1. copper cadmium tin selenide (Cu2CdSnSe4) [Pmm2, #25], +4.5% shear deformation between [001] and [010]: revTPSS calculated band-gap energy 0.00 eV; vs lab value: unstrained Cu2CdSnSe4 (tetragonal, I-42m): band gap 0.96 eV
2. CsTlCu2Br4 [I222]: HSEsol volume 33.8 Å³ per atom
3. FrRb2TaTe4 [I-42m, #121], I222 site ordering: HSE configurational energy (I-42m ordering taken as zero) 0.010 meV atom⁻¹
4. MnFe2PtPd2 [P2/m]: r²SCAN (remark: not the ground state) magnetization M 1.87 μB/atom
5. Rh8Fe [I4/mmm, #139], under 4 GPa pressure: BEEF-vdW magnetization M 0.20 μB/atom
6. Pb2SeS3 [Pma2]: v2-sregTM calculated band-gap energy 0.16 eV
7. Co3GaAl2 [I4/mmm, #139], I4/mmm configuration, 67% heteroatomic pairs: SevenNet-0 (machine-learned potential) K0 188 GPa
8. Mn3Sn [Pm-3n, #223]: HSE12 (remark: not the ground state) density of states within about 0.2 eV of the Fermi energy 0.329 states/eV per atom, spin polarization near the Fermi level 18.18 %, maximum local spin moment 4.183 μ_B; vs lab value: Mn3Sn (phase not stated): ordered moment 3 μB (for Mn, approximate, non-collinear 120 degree order)
9. ordered Mg0.5Cd0.5BeSe2 [P3m1, #156]: GGA-PBEsol (remark: without LO-TO splitting) highest Γ-point phonon frequency 539 1/cm
10. Rh3Ru5 [P2/m], at 4 GPa: r²SCAN lattice parameter a 4.636 Å, lattice parameter b 2.666 Å, lattice parameter c 8.860 Å, D_calc 12.54 g cm⁻³, mean distance to the closest neighbouring atom 2.659 Å, minimum first-shell distance around Ru 2.652 Å
11. ZrMo3S8 [Imm2], -1% biaxial strain in the (010) plane: GFN1-xTB (tight binding) (remark: doubtful: it relaxed to a cell whose proportions differ from the given one's by over 8%) volume 18.4 Å³ per atom
12. Pb3HgSSe3 [Pm, #6], using the Cd3HgSSe3 cell parameters: GGA-PBEsol onset of the high-absorption region (α ≥ 10/μm) 1.268 eV, R(589 nm) 44.38 %, refractive index n (λ = 589 nm) 4.383, optical extinction coefficient at a wavelength of 589 nm 1.595, refractive index n (λ = 193 nm) 1.035, optical extinction coefficient at a wavelength of 193 nm 1.873
13. CsAgS3 [C2/c, #15], +1% isotropic strain within the (001) plane: GGA-PBEsol conduction-band effective mass 0.44 m₀
14. VGaS2 [R-3m, #166]: mBEEF (remark: doubtful: it includes the strain energy of another functional's geometry) E_form -0.60 eV atom⁻¹
15. Ta3TiC2Pb2 [P3m1]: PET-OMat-S (machine-learned potential) lowest zone-center optical phonon frequency (negative if imaginary) 41.11 1/cm
16. PtP [R-3m, #166]: r²SCAN-L density of states within about 0.2 eV of the Fermi energy 0.525 states/eV per atom, Fermi velocity averaged over the Fermi surface 6.226 10⁵ m/s